DFT results

Compound & Space group & System & Functional & Remark & Result \\
\hline
FeMn$_3$PtNi$_4$ intermetallic & Imm2 & - & BEEF-vdW & not the ground state; doubtful: it includes the strain energy of another functional's geometry & mixing enthalpy with respect to I4/mmm FePt$_4$Ni$_4$ and I4/mmm FeMn$_4$Ni$_4$ -64.05 meV/atom \\
MgRu$_2$Al$_3$ intermetallic & P4/mmm & - & r²SCAN+rVV10 & - & E$_{form}$ -0.6 eV per atom \\
In2PbBi2 & C2/m & - & DFT (PBEsol) & - & volume per atom 29 Å³ per atom \\
Sc$_3$Ir$_2$In intermetallic & P4/mmm & - & HSE06 hybrid DFT & - & lowest optical phonon frequency at Γ (imaginary shown as negative) 69.78 cm^-1 \\
CdCoOS & P4/nmm & - & WC & - & magnetic moment per atom 0.2 μ_B/atom \\
MgB$_2$Se$_2$S$_2$ & Cm & - & r2SCAN meta-GGA & - & E$_{form}$ -0.6 eV per atom \\
tantalum aluminum gallium germanide (Ta$_8$AlGaGe$_2$) & P422 & biaxially strained by +2.4% in the (001) plane & HISS+SOC & - & near-Fermi-level density of states (DOS, window half-width ≈ 0.4 eV) 0.397 states/eV per atom; energy difference ΔE with respect to the unstrained lattice 25.72 meV/atom; average in-plane normal stress (+ tensile, − compressive) 9.889 GPa \\
Sr2MnO2Cl2 & I4/mmm & +1.6% uniaxial strain along [001] & DFT-LDA & - & magnetic moment per atom 0.6 μ_B/atom \\
ordered Al$_{0.5}$In$_{1.5}$O$_3$ & R3 & - & HLE16 & doubtful & hole effective mass m$_h$* harmonically averaged over directions 2.155 m_0 \\
MoSiC$_2$ & R3m & - & DFT (PBEsol) & without LO-TO splitting & highest Γ-point phonon frequency 778 cm^-1 \\
YScAs & P4/nmm & - & PET-MAD-S 1.6 (machine-learned potential) & - & E$_{form}$ -1.2 eV per atom \\
Pt$_3$Au$_2$Cu intermetallic & P$\bar{3}$m1 & - & DFT-LDA & - & near-Fermi-level density of states (DOS, window half-width ≈ 0.2 eV) 0.561 states/eV per atom \\
yttrium carbide (Y$_3$C) & Immm & - & HISS & without LO-TO splitting & highest Γ-point phonon frequency 395 cm^-1 \\
TaAlRu4 & F-43m & - & HSE06 hybrid DFT & - & volume per atom 15 Å³ per atom \\
CuAgCdGeS$_3$Se & P1 & - & PET-OMat-S (machine-learned potential) & - & shear modulus (VRH average) 20.70 GPa; aggregate Young's modulus Y (VRH) 55.51 GPa; max. Γ phonon freq. (computed cell) 336.1 cm^-1; mixing enthalpy with respect to Cm Ag$_2$CdGeS$_3$Se and Cm Cu$_2$CdGeS$_3$Se 1.875 meV/atom; Poisson's ratio from the Hill-averaged bulk and shear moduli 0.341; longitudinal wave velocity of the polycrystalline aggregate 4.199 km s⁻¹ \\
Ba2V2Se2OF2 & I4/mmm & +1.5% uniaxial strain along [100] & r2SCAN meta-GGA & not the ground state; doubtful: two programs disagree under PBEsol & lattice parameter c 18.87 angstrom; mean distance to the closest neighbouring atom 2.495 angstrom; min. F–1NN distance 2.632 angstrom; largest F–ligand distance in the first coordination shell 3.049 angstrom; average lateral strain -0.491 % \\